First-principles data

Crystal & Space group & System & Theory & Remark & Eb,n (classical, CC diagram, q = +4 before capture) [eV] & Eb (Marcus), electron capture, q = +4 [eV] \\
\hline
monoclinic HfO2 & P21/c & Se on O's site, on the O site with 3 Hf neighbours at a mean 2.08 Å, net spin 0 μB at charge +4 and 1 μB at charge +3, in a metastable form at charge +4 & HISS & it has rearranged away from the named sites; one charge is never the lowest (negative U); such barriers missed their lab check, and real ones can be far lower & 2.04 & 0.52 \\